Computed values

| Crystal | System | Functional | Remark | pre-recoil Bader charge Q$_{B}$ of the Si that receives the kick [e] | Mean Bader charge ⟨q_Si⟩ of its bonding partners before the recoil [e] |
|---|---|---|---|---|---|
| HCl-modified H-Si(111) (originally one H on each top Si, 3.5 HCl/nm² added) | recoil ejection of SiCl3 from the surface, SiCl$_{3}$ with 1 Si-Si bond to the surface given a translational kick straight out along the normal, its Si starting 1.10 Å under the highest atom, in a 1.15 nm² cell at 0 K | r2SCAN | Bader's method divides the host's own bonds unreliably | 1.90 | 0.09 |